Calculations on cubic LiNbRhTl in F-43m, cubic with DFT (r2SCAN) yield an incompressibility of 147 GPa.
Calculations on orthorhombic HgZn2Al2 in Immm, orthorhombic with r2SCAN+rVV10 yield an incompressibility of 71 GPa.
Calculations on rhombohedral ScTi2W3C6 in R3m, rhombohedral with DFT (r2SCAN) yield an incompressibility of 309 GPa.
Calculations on tetragonal LaRhC2 in P41, tetragonal with r2SCAN+rVV10 yield an incompressibility of 155 GPa.
With DFT (LDA), we obtain for trigonal SrGaSn in P3m1, trigonal an incompressibility of 47 GPa.
With r2SCAN+rVV10, we obtain for monoclinic Tl2SnSiTe4 in P21/c, monoclinic an incompressibility of 18 GPa.
Calculations on monoclinic BaPb3Dy2Ta2O12 in P21, monoclinic with DFT (r2SCAN) yield an incompressibility of 118 GPa.
Calculations on Co7Ni8Ga in Pmm2 with DFT (r2SCAN) yield an incompressibility of 212 GPa.